Calculated properties

At the r2SCAN+rVV10 level, MoO2Cl2 adsorbed on a full inhibitor layer of ethanol (bound by EtOH + OH* → C2H5O* + H2O; 3.4 per nm²) on amorphous SiO2 surface with an OH density of 4.1 nm⁻² (1.45 nm² cell) (remark: not checked against measurements; one patch of a glass that a learned potential made; the slab has a lower form) shows an adsorption energy of the intact molecule, negative when bound of -0.57 eV.